Computed values

We ran DFT-r2SCAN on the (100) MnFeAl surface [P4/nmm] (4.2 Å thick film) and found that its electronic DOS in a window of about ±0.2 eV centered on the Fermi energy is 0.485 states/eV per atom, its spin polarization ratio near the Fermi energy is -4.45 % and its maximum atom-resolved spin moment is 4.055 Bohr magnetons.

We ran DFT-PBEsol on the (110) Zr2PdAl surface [P4/mmm] (8.5 Å thick film) and found that its electronic DOS in a window of about ±0.2 eV centered on the Fermi energy is 1.017 states/eV per atom.

When the (001) Cr2AgS4 surface [C2/m] (5.3 Å thick film) is calculated with DFT-HSE06, the electronic DOS in a window of about ±0.2 eV centered on the Fermi energy is 0.147 states/eV per atom and the spin polarization ratio near the Fermi energy is -49.27 %.

When the (11-20) surface of AgMnSe2 [P-3m1] (5.6 Å film) is calculated with DFT-r2SCAN, the electronic DOS in a window of about ±0.2 eV centered on the Fermi energy is 0.409 states/eV per atom, the spin polarization ratio near the Fermi energy is 99.94 % and the maximum atom-resolved spin moment is 4.227 Bohr magnetons.

We ran r²SCAN-L on the (001) V3CrMn surface [Cmcm] (6.1 Å thick film) and found that its electronic DOS in a window of about ±0.2 eV centered on the Fermi energy is 1.171 states/eV per atom.

We ran optB88-vdW on the (110) VW2Si6 surface [I4/mmm] (4.5 Å thick film) and found that its electronic DOS in a window of about ±0.2 eV centered on the Fermi energy is 0.827 states/eV per atom.

We ran DFT-r2SCAN on Mg4Au3In [R-3m] and found that its electronic DOS in a window of about ±0.2 eV centered on the Fermi energy is 0.261 states/eV per atom.

When the (001) HfMoGe surface [Pnma] (8.3 Å thick film) is calculated with BEEF-vdW, the electronic DOS in a window of about ±0.2 eV centered on the Fermi energy is 0.620 states/eV per atom.

We ran DFT-HSE06 on L21 TbPd2Sn and found that its electronic DOS in a window of about ±0.2 eV centered on the Fermi energy is 0.401 states/eV per atom, its spin polarization ratio near the Fermi energy is -0.14 % and its maximum atom-resolved spin moment is 6.047 Bohr magnetons.

We ran DFT-r2SCAN on the (100) Ti2Mo6Al surface [C2/m] (12.1 Å thick film) and found that its electronic DOS in a window of about ±0.2 eV centered on the Fermi energy is 0.917 states/eV per atom.

We ran DFT-r2SCAN on the (110) Pd2AuZn surface [Fm-3m] (8.8 Å thick film) and found that its electronic DOS in a window of about ±0.2 eV centered on the Fermi energy is 0.241 states/eV per atom.

When a (10-10) film of Zr3C2N (~8 Å slab cut parallel to {211} of the cubic parent structure, with Si occupying the outermost C sites) is calculated with WC, the electronic DOS in a window of about ±0.2 eV centered on the Fermi energy is 0.535 states/eV per atom.

We ran DFT-HSE06 on the (101) surface of Sc5PtIn4 [P4/mmm] (9.6 Å film) and found that its electronic DOS in a window of about ±0.2 eV centered on the Fermi energy is 0.523 states/eV per atom.

When a (100) film of Pd2Au3In2 (thickness: approx. 9 Å, indexing: ordered cell, substitution: Ag for outermost Pd) is calculated with DFT-r2SCAN (remark: doubtful), the electronic DOS in a window of about ±0.2 eV centered on the Fermi energy is 0.364 states/eV per atom.

We ran DFT (LDA) on Y3AgZn2 [P4/mmm] and found that its electronic DOS in a window of about ±0.2 eV centered on the Fermi energy is 0.988 states/eV per atom.

When the (11-20) BaPtAl2 surface [R3m] (8.7 Å thick film) is calculated with optB88-vdW (remark: doubtful), the electronic DOS in a window of about ±0.2 eV centered on the Fermi energy is 0.586 states/eV per atom.